ordered Mg0.5Zn0.5Se (space group Pmma, No. 51); DFT (PBEsol); heat of formation: -0.86 eV per atom
FrRbSeS3 (space group Cm, No. 8); r2SCAN meta-GGA (remark: doubtful: it relaxed to a cell whose proportions differ from the given one's by over 8%); heat of formation: -0.70 eV per atom
Hg3STeSe (space group P21); DFT (PBEsol); heat of formation: -0.17 eV per atom
NiZnGe (space group Pmmm, No. 47); HSE06 hybrid DFT; heat of formation: -0.11 eV per atom